crystal  symmetry  method  TN [K]  TMF [K]  paramagnetic Curie–Weiss temperature [K]  bandwidth of spin-wave excitations [meV]  spin-wave velocity along the fastest direction [km/s]  minimum spin-wave velocity [km/s]
tetragonal CdMoSbO6  P4_2nm  r²SCAN+U  6.9  9.3  -5.4  7.3  2.8  1.5
monoclinic C10H10Cl4MnN2  C2/c  r²SCAN+rVV10  0.88  2.8  -3.4  0.26  0.12  0.08